## Si2Se3S in P21, No. 4
r²SCAN+D4 results
formation energy: -0.58 eV atom⁻¹

## AsSCl in P63mc, No. 186
RPA@r²SCAN results
remark: doubtful: it includes the strain energy of another functional's geometry
formation energy: -0.37 eV atom⁻¹

## Ba4Hf3ZrO12 in P4/mmm
r2SCAN results
formation energy: -3.64 eV atom⁻¹

## HfMoGa in Imma, No. 74
PET-MAD-S 1.6 (machine-learned potential) results
formation energy: -0.36 eV atom⁻¹

## Cu3AgGe2S4Te2 in P1
SG4 results
formation energy: -0.19 eV atom⁻¹

## InGa5Bi6 in P3m1, No. 156
LDA results
remark: doubtful: it includes the strain energy of another functional's geometry
formation energy: 0.05 eV atom⁻¹

## RuNiSi2 in P4mm, No. 99
vdW-DF2 results
formation energy: -0.17 eV atom⁻¹

## NaSbTe2 in R3m, No. 160
PBEsol results
formation energy: -0.42 eV atom⁻¹

## Cs2RbAgF4 in Immm, No. 71
PBEsol results
formation energy: -2.19 eV atom⁻¹

## AlIn3N4 in Pm-3m, No. 221
PET-OMat-S (machine-learned potential) results
formation energy: 0.06 eV atom⁻¹

## Mo2Pb3Sb in Fmm2
AM05 results
remark: doubtful: it includes the strain energy of another functional's geometry
formation energy: 0.29 eV atom⁻¹

## Sr2AuAs in Fm-3m
PET-OMAD-S (machine-learned potential) results
formation energy: -0.94 eV atom⁻¹

## La2NSeF in C2/m
r2SCAN results
formation energy: -2.71 eV atom⁻¹

## SrAgSn3 in I4mm, No. 107
MACE-MPA-0 (machine-learned potential) results
formation energy: -0.34 eV atom⁻¹

## MgZnSeTe in Cc, No. 9
PET-OMAD-S (machine-learned potential) results
formation energy: -0.76 eV atom⁻¹

## BaAlGaSn2 in I-4m2, No. 119
SCAN+rVV10 results
remark: doubtful: it includes the strain energy of another functional's geometry
formation energy: -0.40 eV atom⁻¹